Computed values

ordered In₀.₅Ga₀.₅As₀.₅P₀.₅ (space group Pmm2) | SCAN (remark: doubtful: it includes the strain energy of another functional's geometry) | formation energy per atom -0.34 eV per atom
ordered SnS₀.₅Se₁.₅ (space group Pm), +2.4% uniaxial deformation along [001] | PET-OMAD-S+D3(BJ) (machine-learned potential) | E(ε) − E(0) 3.175 meV atom⁻¹ | longitudinal stress in uniaxial tension (+) or compression (−) 1.871 GPa